Calculations on Co on Si's site in 3C-SiC (space group F-43m) (3C polytype, charge -2, spin 3/2, about Td symmetry, nucleus: Si with 4 C at 1.82 to 1.90 Å, 3.07 Å from the atom with the most spin, mean of 12 alike) with DD-PBE0 on HSE06 geometries (remark: the isotropic part lacks core polarization) yield a ²⁹Si isotropic hyperfine coupling constant of -2.17 MHz and an anisotropic ²⁹Si hyperfine constant b (A∥ = a + 2b) of -0.28 MHz.